Q: What does GGA-PBEsol give for MgAg2SiTe4 (I-42m) (-3% biaxial strain in the (100) plane, other dimensions held)?
A: The strain energy is 17.85 meV/atom and the mean in-plane stress (negative in compression) is -3.335 GPa.

Q: What does r²SCAN give for Cu2NiSiSe2Te2 (No. 5)?
A: The ΔHf is -0.18 eV atom⁻¹.

Q: What does GGA-PBEsol give for LaNiGe2 (No. 166) (remark: without LO-TO splitting)?
A: The highest Γ-point phonon frequency is 232 cm⁻¹.

Q: What does SevenNet-l3i5 (machine-learned potential) give for HfCuGa (No. 187)?
A: The lowest zone-centre optic mode frequency (negative when imaginary) is 50.81 cm⁻¹.

Q: What does GGA-PBEsol give for TaSiBi (No. 129)?
A: The Hill shear modulus is 82.17 GPa, the Hill-averaged Young's modulus is 203.1 GPa, the C11 is 216.4 GPa, the C12 is 99.37 GPa, the C13 is 84.75 GPa and the C33 is 188.6 GPa.

Task: estimate the LDA result for LiCu6Ge (P-6m2) (on the lattice of PdCu6Ge).
Answer: N(E) within ~0.2 eV of EF 0.294 states/eV per atom

Q: What does SCAN+rVV10 give for KAs4O6Br (P6/mmm) (on the lattice of KAs4O6Cl)?
A: The theoretical VBM–CBM gap is 3.58 eV.

Q: What does HISS+SOC give for TiPtGa (No. 194)?
A: The N(E) within ~0.2 eV of EF is 0.371 states/eV per atom.

Q: What does r²SCAN+D3(BJ)-ATM give for Ca2RhAuN (No. 123)?
A: The theoretical VBM–CBM gap is 0.00 eV.

Task: estimate the HSE result for WPd2 (Immm) (+3% biaxial strain in the (001) plane).
Answer: lowest zone-centre optic mode frequency (negative when imaginary) 99.11 cm⁻¹

Q: What does GGA-PBEsol give for LuVN2 (No. 194)?
A: The Hill shear modulus is 174.3 GPa, the Hill-averaged Young's modulus is 425.5 GPa, the C11 is 462.4 GPa, the C12 is 143.0 GPa, the C13 is 127.4 GPa and the C33 is 569.2 GPa.

Q: What does GGA-PBEsol give for Ag2CdSnS4 (No. 6) (+3% uniaxial strain along [100]) (remark: without LO-TO splitting)?
A: The highest Γ-point phonon frequency is 337 cm⁻¹.

Q: What does r²SCAN give for MgGeP2 (No. 122) (+2% biaxial strain in the (100) plane)?
A: The lowest zone-centre optic mode frequency (negative when imaginary) is 115.2 cm⁻¹.

Task: estimate the GGA-PBEsol result for KNbO2 (R3m).
Answer: lowest zone-centre optic mode frequency (negative when imaginary) 126.3 cm⁻¹, average electronic part of the relative permittivity 8.177, directionally averaged lattice thermal conductivity κL at 300 K 28.24 W/mK, κL perpendicular to c at 300 K 37.59 W/mK, c-axis lattice thermal conductivity at 300 K 9.555 W/mK and directionally averaged lattice thermal conductivity at 300 K without isotope scattering 28.84 W/mK

Task: estimate the optPBE-vdW result for CaPtCuSi2 (I-4m2).
Answer: ΔHf -0.64 eV atom⁻¹

Q: What does r²SCAN give for In3SbTe2 (Immm)?
A: The N(E) within ~0.2 eV of EF is 0.283 states/eV per atom.

Task: estimate the r²SCAN result for rock-salt NbC (+2% biaxial strain in the (110) plane).
Answer: mass density 7.533 g/cm^3, mean distance to the closest neighbouring atom 2.250 Å, shortest C nearest-neighbour distance 2.250 Å, d_max from C to its first coordination shell 2.286 Å and lattice strain Δd/d0 of the (110) planes -1.234 %
Measurements on unstrained NbC (face-centred cubic, Fm-3m) find a density of 7.82 g/cm³.

Task: estimate the GGA-PBEsol result for Sc3InY2N6 (Pmmm).
Answer: mh* (harmonic average over directions) 0.414 m_0, Hill shear modulus 122.6 GPa, Hill-averaged Young's modulus 302.6 GPa, isotropic Poisson ratio (VRH) 0.234 and polycrystalline longitudinal sound velocity 7.905 km s⁻¹

Q: What does vdW-DF2 give for RuWCN (No. 109)?
A: The N(E) within ~0.2 eV of EF is 0.677 states/eV per atom.

Q: What does r²SCAN give for antiperovskite Gd3AlC (-2.4% biaxial strain in the (001) plane)?
A: The atomic volume is 23.2 Å³ per atom.

Task: estimate the HSE result for NiPdAg2O4 (P2/m) (+2% biaxial strain in the (001) plane, other dimensions held).
Answer: theoretical minimum direct energy gap 1.589 eV

Task: estimate the HSE result for ScW2B4 (No. 71) (remark: without LO-TO splitting).
Answer: highest Γ-point phonon frequency 752 cm⁻¹

Q: What does GGA-PBEsol give for CsLi2As (No. 59) (remark: doubtful)?
A: The mh* (harmonic average over directions) is 0.413 m_0.

Q: What does PET-OMAD-S (machine-learned potential) give for ordered Ga0.5Al0.5Sb (No. 11)?
A: The Hill shear modulus is 24.01 GPa, the Hill-averaged Young's modulus is 61.38 GPa, the isotropic Poisson ratio (VRH) is 0.278, the Vickers hardness HV from an empirical formula is 3.626 GPa, the polycrystalline longitudinal sound velocity is 4.018 km s⁻¹ and the transverse acoustic velocity vT in polycrystalline form is 2.227 km s⁻¹.
In experiments on Ga0.5Al0.5Sb (alloy, F-43m), the Knoop hardness is 335 kgf/mm², or 3.29 GPa (polycrystal).

Task: estimate the r²SCAN result for Ga4Al2N4SbP (Cm).
Answer: mean nearest-neighbour (NN) distance of phosphorus for a coordination number of 4 2.347 Å and mean nearest-neighbour (NN) distance of antimony for a coordination number of 4 2.512 Å

Q: What does revPBE0 give for InAl6P6As (No. 160) (on the lattice of GaAl6P6As) (remark: without LO-TO splitting)?
A: The highest Γ-point phonon frequency is 502 cm⁻¹.

Q: What does r²SCAN give for ordered LaYP0.5Sb0.5Bi (No. 10) (+1.2% biaxial strain in the (100) plane)?
A: The cell parameter a is 7.699 Å, the lattice parameter b is 4.491 Å, the c is 7.877 Å, the mass density is 6.667 g/cm^3, the mean distance to the closest neighbouring atom is 3.118 Å and the shortest La nearest-neighbour distance is 3.056 Å.

Q: What does r²SCAN+D3(BJ) give for ordered Ti3Te0.5Se1.5 (No. 38)?
A: The N(E) within ~0.4 eV of EF is 0.581 states/eV per atom, the Γ-point frequency of the computational cell's topmost phonon branch is 336.5 cm⁻¹ and the mixing enthalpy with respect to I4/mmm Ti3Te2 and I4/mmm Ti3Se2 is 7.596 meV/atom.

Q: What does BEEF-vdW give for PdNiIn2 (No. 225) (remark: without LO-TO splitting)?
A: The highest Γ-point phonon frequency is 144 cm⁻¹.

Task: estimate the vdW-DF-cx result for h-BN (P63/mmc) (remark: doubtful: it includes the strain energy of another functional's geometry).
Answer: ΔHf -1.34 eV atom⁻¹
Experimentally, it has a formation enthalpy of -60.7 kcal/mol (hexagonal, 298 K, combustion calorimetry).

Task: estimate the HSE result for Al5N2P2Sb (No. 160) (+1.5% uniaxial strain along [11-20]).
Answer: theoretical VBM–CBM gap 0.00 eV

Q: What does r²SCAN give for LiNbO3-type ZnGeO3 (+1% uniaxial strain along [11-20])?
A: The total (electronic + ionic) dielectric constant is 18.4.